rhombohedral CdAlSbSe(11-20) surface in R3m, 6.5 Å thick layer | mBEEF | electron affinity: 4.35 eV